Crystal; Space group; Functional; Volume [Å³ per atom]
Pd4In3Sn2; C2/m; PBEsol; 19.5
Tl2LiMnH6; P-3m1, no. 164; MACE-MPA-0 (machine-learned potential); 13.1
In4BPSb4; R3m; PET-OMat-S (machine-learned potential); 31.5
TiAg8; I4/mmm, no. 139; EAM (force field); 17.2